TiN [Fm-3m], Fe substituting for Ti at the unstable stacking fault for 1/2[1-10] slip on (110) by DFT (r2SCAN) → iron Bader net charge at the nearest site to the fault plane 1.09 e, shortest interatomic distance from Fe at the site adjacent to the fault plane (closest site) 1.961 Å, net atomic charge of Fe from Bader analysis, far from the fault 1.25 e, distance between Fe and its closest neighboring atom, far from the fault 2.143 Å, relaxation volume far from the fault -0.2 Å^3
NiAl [Pm-3m], Fe on Al's site by DFT (r2SCAN) → Fe Bader charge 0.39 e, Fe magnetic moment 3.04 μ_B, trace of the relaxation volume tensor -0.4 Å^3, d_min(Fe-Ni) 2.47 Å, d_min(Fe-Al) 2.85 Å
one Fe adatom on unsupported monolayer graphene bearing a divacancy in the 555-777 configuration, where the atom settles on the sheet by r2SCAN+rVV10 → net Bader charge of Fe 0.94 e, shortest Fe–C interatomic distance 2.14 Å
one Fe atom on free-standing pristine monolayer 1H-NbS2, where it lands by rev-vdW-DF2 → net Bader charge of Fe 0.68 e, atomic moment of iron by Hirshfeld analysis 2.81 μ_B, net magnetic moment (spin) 4.82 μ_B, shortest Fe–S interatomic distance 2.15 Å, shortest Fe–Nb interatomic distance 2.84 Å
RuAl [Pm-3m], vacancy-mediated Fe diffusion, substitutional on the Al site, paired with V_Al by DFT (r2SCAN) → q_Bader(Fe) at the transition state 0.63 e, magnetic moment of Fe at the transition state 3.28 μ_B, saddle-point relaxation volume 1.5 Å^3, d_min(Fe-Ru) at the TS 2.33 Å
GaAs [F-43m], Fe_Ga at the (111) intrinsic stacking fault, charge state 0 by r2SCAN (VASP) → iron Bader net charge at the nearest site to the fault plane 0.8 e, distance from Fe on the site closest to the fault plane to its nearest As neighbor 2.426 Å, off-site shift Δr(Fe) at the site closest to the fault 0.00 Å, net atomic charge of Fe from Bader analysis, far from the fault 0.8 e, shortest Fe–As bond length far from the fault 2.426 Å, Fe off-site displacement (far from the fault plane) 0.01 Å
one Fe atom on free-standing monolayer h-BN with a single B vacancy whose 3 rim atoms are replaced by O, where it lands by r2SCAN+rVV10 → net Bader charge of Fe 0.11 e, atomic moment of iron by Hirshfeld analysis 3.90 μ_B, net magnetic moment (spin) 4 μ_B, shortest Fe–O interatomic distance 2.34 Å
GaSb [F-43m], Fe_Ga at the (110) APB, charge state 0 by DFT (r2SCAN) → iron Bader net charge at the nearest site to the fault plane 0.48 e, shortest interatomic distance from Fe at the site adjacent to the fault plane (closest site) 2.476 Å, net atomic charge of Fe from Bader analysis, far from the fault 0.55 e, distance between Fe and its closest neighboring atom, far from the fault 2.621 Å, relaxation volume far from the fault -1.4 Å^3
one Fe atom on free-standing monolayer 1T-HfSe2 with one Se vacancy in the upper face, where it lands from below by r2SCAN+rVV10 → net Bader charge of Fe 0.10 e, atomic moment of iron by Hirshfeld analysis 2.35 μ_B, net magnetic moment (spin) 2 μ_B, shortest Fe–Se interatomic distance 2.32 Å, shortest Fe–Hf interatomic distance 2.73 Å
Ge [Fd-3m], interstitial Fe at the extrinsic stacking fault on (111), charge 0 by r2SCAN (VASP) → Bader partial charge of iron at the most energetically favourable position within or adjacent to the fault 0.2 e, minimum Fe–Ge separation for the most stable site at or adjacent to the fault 2.288 Å, net atomic charge of Fe from Bader analysis, far from the fault 0.3 e, shortest Fe–Ge bond length far from the fault 2.484 Å, relaxation volume far from the fault 5.2 Å^3
TiSi2 [Fddd], substitutional Fe on the Ti site at a stacking fault on the (001) plane, fault vector 1/4[110], cell axes ordered b < a < c by DFT (r2SCAN) → iron Bader net charge at the nearest site to the fault plane 0.15 e, shortest interatomic distance from Fe at the site adjacent to the fault plane (closest site) 2.496 Å, net atomic charge of Fe from Bader analysis, far from the fault 0.16 e, distance between Fe and its closest neighboring atom, far from the fault 2.49 Å, relaxation volume far from the fault -6.2 Å^3
AlN [P63mc], Fe_Al at the (0001) I1 stacking fault, charge state 0 by DFT (r2SCAN) → iron Bader net charge at the nearest site to the fault plane 1.52 e, shortest interatomic distance from Fe at the site adjacent to the fault plane (closest site) 1.956 Å, net atomic charge of Fe from Bader analysis, far from the fault 1.53 e, distance between Fe and its closest neighboring atom, far from the fault 1.956 Å, relaxation volume far from the fault 2.6 Å^3
single Fe atom on suspended single-layer 1H-MoTe2 with one V_Te in the top face, adsorption geometry, approach from the underside by r2SCAN+rVV10 → net Bader charge of Fe 0.52 e, atomic moment of iron by Hirshfeld analysis 2.83 μ_B, net magnetic moment (spin) 2 μ_B, shortest Fe–Te interatomic distance 2.43 Å
CdTe [F-43m], Fe on Cd's site at the intrinsic stacking fault on (111), charge +1 by DFT (r2SCAN) → iron Bader net charge at the nearest site to the fault plane 0.88 e, shortest interatomic distance from Fe at the site adjacent to the fault plane (closest site) 2.634 Å, net atomic charge of Fe from Bader analysis, far from the fault 0.87 e, distance between Fe and its closest neighboring atom, far from the fault 2.637 Å
iron interstitial in amorphous SiO2, for q = 0, averaged over cells with only the lowest-energy site of each counted by DFT (r2SCAN) (remark: a learned potential made the glass) → net Bader charge of Fe 0.97 e, net magnetic moment (spin) 4 μ_B
GaN [P63mc], Fe substituting for Ga at an IDB*-type inversion domain boundary on (10-10), charge state 0 by DFT (r2SCAN) → iron Bader net charge at the nearest site to the fault plane 1.53 e, shortest interatomic distance from Fe at the site adjacent to the fault plane (closest site) 1.952 Å, net atomic charge of Fe from Bader analysis, far from the fault 1.54 e, distance between Fe and its closest neighboring atom, far from the fault 1.966 Å, relaxation volume far from the fault 0.9 Å^3